compound & symmetry & functional & remark & heat of formation [eV/atom] \\
\hline
Sc$_2$GaCu$_3$O$_6$ & C2/m & DFT-r2SCAN & - & -2.23 \\
CsCaIrH6 & F-43m & rev-vdW-DF2 & - & -0.37 \\
ordered Hg$_{0.8}$Cd$_{0.2}$S$_{0.6}$Se$_{0.4}$ & I4mm & DFT-r2SCAN & - & -0.20 \\
Mg$_7$Se$_6$Te & R3m & DFT (LDA) & doubtful: it includes the strain energy of another functional's geometry & -1.11 \\
Ca2YS3 & P-3m1 & PET-OMat-S (machine-learned potential) & - & -2.10 \\
Au2AlGaS4 & I-4 & OFR2 & - & -0.53 \\
LiGeNO & R3m & DFT-PBEsol & - & -1.22 \\
Ba3CaO4 & Cmmm & DFT-r2SCAN & - & -2.78 \\
ordered Cd$_{0.2}$Hg$_{0.4}$Zn$_{0.4}$S & Imm2 & DFT-r2SCAN & - & -0.64 \\
RuRh$_3$ & Cmmm & optB86b-vdW & - & 0.03 \\
Mn$_2$FeCoAl$_8$ & I4/mmm & AM05 & - & -0.33 \\
LiInSe$_2$ (lithium selenoindate) & R$\bar{3}$m & DFT-r2SCAN & - & -0.99 \\
LiAg4H5 & I4/m & DFT-HSE06 & - & 0.14 \\
HfPSe & Immm & optPBE-vdW & - & -1.12 \\
AlIn3PAs3 & Cm & DFT-HSE06 & - & -0.11 \\
KCdSbBr$_6$ & P312 & SCAN+rVV10 & doubtful: it includes the strain energy of another functional's geometry & -1.23 \\
tetragonal TaCuAg2Te4 & P-42m, #111 & DFT-PBEsol & - & -0.19 \\
Nb$_3$FeRh$_2$ & P4/mmm & DFT-HSE06 & doubtful & -0.30 \\
Mg$_2$SbN & R$\bar{3}$m & DFT-PBEsol & - & -0.61 \\
rhombohedral LaRbS2 & R3m, #160 & PET-MAD-S 1.6 (machine-learned potential) & - & -2.21 \\
TiFeIrZn & F$\bar{4}$3m & MACE-MPA-0 (machine-learned potential) & - & -0.41 \\
GaAlNAs & P3m1 & SevenNet-l3i5 (machine-learned potential) & - & -0.36 \\
YIn$_2$SbTe$_6$ & Pm & rVV10 & - & -0.47 \\
CaMgAg4Se8 & I-4 & r2SCAN+SOC & - & -0.46 \\
Sr$_2$MgAl$_3$ & Cm & AM05 & - & -0.20 \\
NiAlP & F$\bar{4}$3m & r2SCAN-L & - & -0.50 \\
ScRh$_2$NiB & P4/mmm & WC & - & -0.74 \\
Zr$_3$MoC$_2$N$_2$ & P$\bar{6}$m2 & DFT-r2SCAN & - & -1.19 \\
ordered Cd$_{0.25}$Hg$_{0.5}$Zn$_{0.25}$Te$_{0.75}$S$_{0.25}$ & Cm & DFT-HSE06 & - & -0.44 \\
Ag2WSe4 & I-42m & SCAN & doubtful: it includes the strain energy of another functional's geometry & -0.22 \\
NiCu$_2$In$_4$ & R$\bar{3}$m & SevenNet-0 (machine-learned potential) & - & -0.01 \\
KRbAl2O4 & I-4 & r2SCAN+D3(BJ) & - & -2.83 \\